* K3Li3Bi2 (P-6m2): r²SCAN+D3(BJ) formation enthalpy -0.40 eV atom⁻¹
* Mo2CoCu (Pmm2), at p = 8 GPa: PBE DOS at the Fermi level 0.872 states/eV per atom, Fermi-surface average of vF 3.175 10⁵ m/s
* CdScInO4 (R3m), uniaxial strain ∥ [0001]: -1.5%: SevenNet-0 (machine-learned potential) V/N 14.1 Å^3/atom
* HfMn2Ni20P6 (Fm-3m): PBE magnetic moment 0.00 μB/atom
* fluorite cadmium difluoride, uniaxial strain ∥ [110]: -1.5%: vdW-DF-C09 (remark: doubtful) directionally averaged hole effective mass (harmonic mean) 2.696 m₀
* cobalt monotelluride (CoTe) (P63/mmc), +1.5% (0001) biaxial strain: MACE-MPA-0 (machine-learned potential) minimum optical phonon frequency ω_min at the Γ point (imaginary modes negative) 58.13 cm⁻¹
* VMnZn6 (P4/mmm), -0.8% (001) biaxial strain: MACE-MPA-0 (machine-learned potential) E_strained − E_unstrained 0.767 meV/atom, ⟨σ∥⟩ (tension positive) -1.107 GPa
* CdTiPAs (R3m), +2% (0001) biaxial strain: HSE06 calculated direct gap Eg,dir 1.586 eV
* Cd5ZnO6 (P-3m1), at p = 20 GPa: HSE06 calculated direct gap Eg,dir 1.369 eV
* HfTiTe4 (P-3m1), -0.5% uniaxial strain along [11-20]: PBE+D3(BJ) mean transverse strain ε_trans 0.107 %
* Na2Zn2CSe (P4mm): PET-OMat-S (machine-learned potential) stiffness matrix element C44 3.48 GPa, Poisson's ratio (Voigt–Reuss–Hill average) 0.360, longitudinal acoustic velocity (polycrystalline average) 3.850 km s⁻¹, transverse sound velocity vt of the polycrystalline aggregate 1.802 km s⁻¹, elastic Debye temperature θD 229.2 K
* MnFe2Co (P3m1): WC magnetic moment 0.41 μB/atom
* YLuTa2O8 (P2), +1% (001) biaxial strain: PBEsol unit cell dimension a 5.115 Å, cell parameter along the b axis 5.434 Å, unit-cell edge length c 5.210 Å, density ρ 8.698 g/cc, average nearest-neighbor distance 1.975 Å, min. O–1NN distance 1.879 Å
* cubic caesium lead fluoride, -1% (001) biaxial strain: PBE density ρ 5.706 g/cc, average nearest-neighbor distance 2.631 Å, min. F–1NN distance 2.423 Å, maximum first-shell bond length around fluorine 2.460 Å, (001) out-of-plane strain 0.499 % [lab value: unstrained CsPbF3 (Pm-3m): density = 6 g/cm³]
* CsGeBrI2 (P4/mmm): HSE06@PBE calculated direct gap Eg,dir 0.854 eV
* Sc2Se2Te (R-3m): LDA stiffness matrix element C13 19.60 GPa, stiffness matrix element C33 56.96 GPa, stiffness matrix element C44 15.16 GPa
* wurtzite gallium monoarsenide, +2.4% (0001) biaxial strain: GFN1-xTB (tight binding) minimum optical phonon frequency ω_min at the Γ point (imaginary modes negative) 48.57 cm⁻¹
* Pb3Se2Te (P-3m1), +1.5% biaxial strain in the (0001) plane, other dimensions held: PW91 (remark: without LO-TO splitting) ω_max(Γ) 132 cm⁻¹
* L12 Ni3Fe (Pm-3m): PBE unit cell dimension a 3.544 Å, density ρ 8.654 g/cc, average nearest-neighbor distance 2.506 Å [lab value: a = 3.555 Å (L1_2)]
* Ta3MoSe8 (Immm), at 20 GPa: PBEsol D(E) averaged from about 0.4 eV below to about 0.4 eV above EF 0.547 states/eV per atom
* ZrPtGe2 (Pmc21): PET-OMat-S (machine-learned potential) (remark: without LO-TO splitting) ω_max(Γ) 235 cm⁻¹
* Ti6GaSb (P-6m2), at p = 2.5 GPa: PBE D(E) averaged from about 0.2 eV below to about 0.2 eV above EF 1.012 states/eV per atom
* fluorite-type cobalt disilicide (Fm-3m): PBE formation enthalpy -0.45 eV atom⁻¹ [lab value: formation enthalpy = -24.6 kcal/mol (298 K)]
* SrMg2P2 (P-3m1): PBE bulk modulus 54 GPa